Computed values

ordered Ba₀.₅Sr₀.₅ (P6₃/mmc) by DFT (r2SCAN) => unit-cell parameter a 4.397 Å, lattice parameter c 14.48 Å
ZnIn₂S₂Se₂ (P1), Cu-on-Zn substitution, 1/5 substitution by DFT (r2SCAN) => unit-cell parameter a 5.585 Å, unit-cell edge length b 5.654 Å, lattice parameter c 6.913 Å, avg. dopant–NN distance (4 neighbors) 2.359 Å, volume change per atom -0.513 %
A15 Cr₃Ge, Sn-on-Ge substitution, 1/8 substitution by DFT (r2SCAN) => unit-cell parameter a 4.574 Å, avg. dopant–NN distance (12 neighbors) 2.632 Å, volume change per atom 1.861 %
cuprite copper(I) oxide, Na-on-Cu substitution, 1/16 substitution by hybrid DFT (HSE06) => unit-cell parameter a 4.320 Å, avg. dopant–NN distance (2 neighbors) 2.141 Å, volume change per atom 2.514 %